{"compound": "IGZO", "space_group": "#10", "system": "Pt(Ga) center, Ga and Zn ordered in rows, charge +2, spin 1/2, about C1 symmetry, nucleus: Ga with 5 O at 1.85 to 2.17 Å, 3.42 Å from the atom with the most spin", "method": "DD-PBE0 on HSE06 geometries", "quadrupole coupling eQVzz/h of ⁶⁹Ga [MHz]": 22.5, "net spin on the atom (in its Voronoi cell) [electrons]": 0.008}
{"compound": "gas-phase ligand exchange Ru(EtCp)(dmpd) + Al(CH3)3 → Ru(EtCp)(CH3) + Al(dmpd)(CH3)2", "system": "dmpd: 2,4-dimethylpentadienyl", "method": "transition-state theory with Eckart tunneling on r2SCAN-D4//ωB97X-D3(BJ)", "remark": "not checked against measurements; in ωB97M-V at 300 °C it's limited by the products' separation, so only an upper bound", "log10 of the rate constant in cm³ molecule⁻¹ s⁻¹ (100 °C, high-pressure limit)": -45.1, "log10 of the rate constant in cm³ molecule⁻¹ s⁻¹ (200 °C, high-pressure limit)": -37.0, "log10 of the rate constant in cm³ molecule⁻¹ s⁻¹ (300 °C, high-pressure limit)": -31.7, "log10 of the rate constant in cm³ molecule⁻¹ s⁻¹ (400 °C, high-pressure limit)": -28.0}
{"compound": "gas-phase dissociative ionization e⁻ + GaMe(iBu) → Ga(iBu)⁺ + CH3 + 2 e⁻", "method": "CCSD(T)//ωB97X-D3(BJ)", "remark": "not checked against measurements", "thermochemical threshold energy at 0 K [eV]": 8.73}
{"compound": "ZrO2", "space_group": "Pca21", "system": "C on Zr's site", "method": "r2SCAN with HSE06 band edges + a polaron self-interaction correction", "remark": "such peaks were too low in GaN", "emission peak if radiative (electron capture at charge +1) [eV]": 3.42}
{"compound": "a-InGaZnO (In:Ga:Zn = 4:2:3)", "system": "Zn atom (bonded to 5 O; 3.22 Å from the defect) at interstitial H (charge +1; as a hydroxyl; nearest metals Ga at 2.3 Å, Zn at 2.4 Å, Ga at 2.8 Å, In at 3.1 Å and Zn at 3.2 Å)", "method": "r²SCAN", "remark": "not checked against measurements; a learned potential made the glass; without the cell's charged background, about 0.2 eV higher per unit of positive charge; with the core hole its sign may differ", "initial-state Zn 1s binding-energy shift (relative to its element's mean in the defect-free film) [eV]": -0.72, "initial-state Zn 1s binding-energy shift (relative to the same atom without the defect) [eV]": 0.02}
{"compound": "a free-standing (100) film of 8 cation layers cut from rock salt (Fm-3m) MgO", "system": "2×2 cell, with 1 NH3 taken up on each face per 35 Å² cell", "method": "r2SCAN+rVV10", "remark": "not checked against measurements", "effective coordination number in cation layer 1 (counted from the surface, mean of both faces)": 5.2, "effective coordination number in cation layer 2 (counted from the surface, mean of both faces)": 6.0, "effective coordination number in cation layer 3 (counted from the surface, mean of both faces)": 6.0, "effective coordination number in cation layer 4 (counted from the surface, mean of both faces)": 6.0}
{"compound": "amorphous In-Ga-Zn oxide (In:Ga:Zn = 4:1:1)", "system": "In atom (bonded to 5 O at 2.07 to 2.17 Å), defect-free, quenched sample 1", "method": "LAK on r2SCAN geometries", "remark": "such values missed their lab check, which had only other elements; a learned potential made the glass", "quadrupole coupling C_Q of ¹¹⁵In [MHz]": 83}
{"compound": "clean strained-Ge (001) surface (2×1, −3.0% in-plane strain)", "system": "reaction GeH4(g) → GeH3* + H* (dissociative adsorption) at the two atoms of one dimer (bare Ge and bare Ge), in-plane supercell area 2.41 nm²", "method": "rev-vdW-DF2//r2SCAN+rVV10", "remark": "r2SCAN+rVV10 missed its lab check on barriers", "activation barrier (from the adsorbed state) [eV]": 0.73, "transition-state energy (relative to the separated reactants) [eV]": 0.45, "reverse barrier [eV]": 1.73, "overall barrier (largest rise from any state to a later one) [eV]": 0.73}
{"compound": "extra Al atom adsorbed on the terminating Al layer of CsCl-type OsAl(100)", "system": "most stable bulk-truncated termination", "method": "r2SCAN + transition-state theory with r2SCAN vibrations", "remark": "this method missed its lab check on pure metals' adatoms; uses lower magnetic states in which it wasn't relaxed", "log10 of the defect's own diffusion coefficient in cm²/s at 300 °C": -7.3, "log10 of the surface mass-transport diffusivity δD in cm³/s at 100 °C (stoichiometric crystal)": -36.6, "log10 of the surface mass-transport diffusivity δD in cm³/s at 300 °C (stoichiometric crystal)": -26.9, "log10 of the surface mass-transport diffusivity δD in cm³/s at 400 °C (stoichiometric crystal)": -24.2}
{"compound": "4H-silicon carbide", "system": "Ni(C) center, 4H, C(k) site, neutral charge state, defect concentration 1×10²⁰ cm⁻³, 300 K, RTA", "method": "r2SCAN + T-matrix and Boltzmann transport", "remark": "this method missed its lab check", "phonon frequency (below which 50% of the heat is carried) [THz]": 2.4, "phonon mean free path (below which 50% of the heat is carried) [nm]": 1200}
{"compound": "amorphous Si3N4 with 4.3 NH2 and 4.3 NH per nm²", "system": "reaction N-H* + PH2(tBu) → N-PH(tBu)* + H2 (PH2(tBu) = (tert-butyl)phosphine), 1.16 nm² cell", "method": "optB88-vdW//r2SCAN+rVV10", "remark": "r2SCAN+rVV10 missed its lab check on barriers; its edge-sharing tetrahedra may be unusually reactive; one patch of a glass that a learned potential made; the slab has a lower form", "activation barrier (from the adsorbed state) [eV]": 2.27, "transition-state energy (relative to the separated reactants) [eV]": 1.64}
{"compound": "α-cristobalite SiO2(101) with 4.9 single silanols per nm²", "system": "band of the antisymmetric C-H stretch of CH3 bonded to In (4 modes per cell) at the reacting site after the step O-H* + InMe3 → O-InMe2* + CH4, 1.6 nm² cell", "method": "GGA-PBEsol", "remark": "the product may have lower forms", "mean length of the stretching bonds [Å]": 1.100}